According to r2SCAN+rVV10, the (201) face of orthorhombic AgMgGaSe$_{3}$ (silver magnesium gallium selenide) [C222$_{1}$] has a surface energy σ of 0.59 J m-2.
According to DFT-HSE06, MgSb4Te7 [P-3m1] has a calculated minimum direct energy gap of 0.42 eV and a calculated fundamental gap including spin–orbit effects of 0.07 eV.